SevenNet-0 (machine-learned potential) gives Al3PAsSb in Cm a Voigt–Reuss–Hill shear modulus of 27.44 GPa, a VRH-averaged elastic modulus E of 72.14 GPa, a Poisson's ratio (Hill) of 0.315, a Vickers hardness (empirical model) of 4.143 GPa, a polycrystalline longitudinal elastic wave velocity v<sub>l</sub> of 5.376 km/s and a v<sub>t</sub> (polycrystal) of 2.796 km/s. SevenNet-l3i5 (machine-learned potential) predicts that Cs<sub>2</sub>POF<sub>5</sub> in I4mm has a Voigt–Reuss–Hill shear modulus of 5.94 GPa, a VRH-averaged elastic modulus E of 15.85 GPa, an elastic modulus C<sub>11</sub> of 23.35 GPa, an elastic modulus C<sub>12</sub> of 12.62 GPa, an elastic modulus C<sub>13</sub> of 11.83 GPa and an elastic modulus C<sub>33</sub> of 24.86 GPa. PBEsol predicts that Tl3InP2Sb2 in C2 has a Voigt–Reuss–Hill shear modulus of 20.89 GPa, a VRH-averaged elastic modulus E of 54.40 GPa, a Poisson's ratio (Hill) of 0.302, a polycrystalline longitudinal elastic wave velocity v<sub>l</sub> of 3.265 km/s, a v<sub>t</sub> (polycrystal) of 1.740 km/s and a Θ<sub>D</sub> (elastic) of 184.1 K. LDA gives Al<sub>2</sub>Cd<sub>2</sub>S<sub>2</sub>Se<sub>3</sub> in P-3m1 a Voigt–Reuss–Hill shear modulus of 20.59 GPa, a VRH-averaged elastic modulus E of 53.20 GPa, an elastic modulus C<sub>11</sub> of 96.87 GPa, an elastic modulus C<sub>12</sub> of 39.64 GPa and an elastic modulus C<sub>13</sub> of 20.21 GPa. MACE-MPA-0 (machine-learned potential) predicts that Cu<sub>2</sub>Co<sub>3</sub>Ge in Cmmm has a Voigt–Reuss–Hill shear modulus of 70.02 GPa, a VRH-averaged elastic modulus E of 185.3 GPa, a Poisson's ratio (Hill) of 0.323, a polycrystalline longitudinal elastic wave velocity v<sub>l</sub> of 5.456 km/s, a v<sub>t</sub> (polycrystal) of 2.789 km/s and a Θ<sub>D</sub> (elastic) of 411.2 K. MACE-MPA-0 (machine-learned potential) predicts that Ba<sub>2</sub>Zn<sub>2</sub>GeSn in P-6m2 has a Voigt–Reuss–Hill shear modulus of 22.10 GPa, a VRH-averaged elastic modulus E of 55.74 GPa, an elastic modulus C<sub>11</sub> of 77.50 GPa, an elastic modulus C<sub>12</sub> of 31.21 GPa, an elastic modulus C<sub>13</sub> of 23.26 GPa and an elastic modulus C<sub>33</sub> of 50.31 GPa. PET-MAD-S 1.6 (machine-learned potential) predicts that Ir<sub>3</sub>Cu<sub>3</sub>V<sub>2</sub> in P-6m2 has a Voigt–Reuss–Hill shear modulus of 109.4 GPa, a VRH-averaged elastic modulus E of 282.8 GPa, an elastic modulus C<sub>11</sub> of 405.3 GPa, an elastic modulus C<sub>12</sub> of 158.6 GPa, an elastic modulus C<sub>13</sub> of 126.4 GPa and an elastic modulus C<sub>33</sub> of 414.3 GPa. PET-MAD-S 1.6 (machine-learned potential) gives Al<sub>3</sub>P<sub>2</sub>Bi in P-4m2 a Voigt–Reuss–Hill shear modulus of 37.25 GPa, a VRH-averaged elastic modulus E of 94.17 GPa, an elastic modulus C<sub>11</sub> of 117.8 GPa, an elastic modulus C<sub>12</sub> of 32.30 GPa, an elastic modulus C<sub>13</sub> of 49.45 GPa and an elastic modulus C<sub>33</sub> of 100.9 GPa. PET-OMat-S (machine-learned potential) gives Pd2FeAu in P4/mmm a Voigt–Reuss–Hill shear modulus of 44.11 GPa, a VRH-averaged elastic modulus E of 119.9 GPa, an elastic modulus C<sub>11</sub> of 200.3 GPa, an elastic modulus C<sub>12</sub> of 90.48 GPa, an elastic modulus C<sub>13</sub> of 128.0 GPa and an elastic modulus C<sub>33</sub> of 181.3 GPa. SevenNet-0 (machine-learned potential) predicts that AlMoNbTi in P4mm has a Voigt–Reuss–Hill shear modulus of 25.32 GPa, a VRH-averaged elastic modulus E of 72.10 GPa, an elastic modulus C<sub>11</sub> of 202.0 GPa, an elastic modulus C<sub>12</sub> of 161.7 GPa, an elastic modulus C<sub>13</sub> of 150.6 GPa and an elastic modulus C<sub>33</sub> of 149.7 GPa. BEEF-vdW gives Hg<sub>3</sub>STe<sub>2</sub> in Imm2 a Voigt–Reuss–Hill shear modulus of 11.19 GPa, a VRH-averaged elastic modulus E of 30.12 GPa, a Poisson's ratio (Hill) of 0.346, a polycrystalline longitudinal elastic wave velocity v<sub>l</sub> of 2.586 km/s, a v<sub>t</sub> (polycrystal) of 1.254 km/s and a Θ<sub>D</sub> (elastic) of 128.8 K. AM05 predicts that Cu2CdTiS4 in I-42m has a Voigt–Reuss–Hill shear modulus of 17.59 GPa, a VRH-averaged elastic modulus E of 49.05 GPa, an elastic modulus C<sub>11</sub> of 97.09 GPa, an elastic modulus C<sub>12</sub> of 71.61 GPa and an elastic modulus C<sub>13</sub> of 67.80 GPa.